Computed values

Q: What does HSE12 give for Nb₄W (#87) (+1.5% equibiaxial strain in (001)) (remark: doubtful: the k-mesh, or the interpolation on it, may be too coarse)?
A: The lowest optical phonon at the zone centre (negative if imaginary) is 132.3 cm⁻¹.

Task: estimate the EAM (force field) result for Mo₄CuAl₃ (#156).
Answer: lowest optical phonon at the zone centre (negative if imaginary) 25.65 cm⁻¹

Q: What does HSE06 give for Co₂AlSi (#225) (+1.6% equibiaxial strain in (110))?
A: The lowest optical phonon at the zone centre (negative if imaginary) is 237.8 cm⁻¹.

Q: What does PBEsol give for Ga₂AlInAs₃Sb (#8) (+1% equibiaxial strain in (100))?
A: The lowest optical phonon at the zone centre (negative if imaginary) is 60.29 cm⁻¹.

Q: What does PBEsol give for AgHg₂BSe₄ (#82) (-1.6% equibiaxial strain in (001))?
A: The lowest optical phonon at the zone centre (negative if imaginary) is 15.92 cm⁻¹.

Q: What does PBEsol give for ScSnTe (#129)?
A: The lowest optical phonon at the zone centre (negative if imaginary) is 40.58 cm⁻¹.

Q: What does HISS give for AgSnSb₂ (#65)?
A: The lowest optical phonon at the zone centre (negative if imaginary) is -132.3 cm⁻¹.

Q: What does r2SCAN give for KTl₂TaO₄ (#8) (under biaxial strain of -1.5% in the (001) plane, other dimensions fixed)?
A: The lowest optical phonon at the zone centre (negative if imaginary) is 26.47 cm⁻¹, the mean electronic relative permittivity is 3.979 and the long-wavelength refractive index (mean over directions) is 1.995.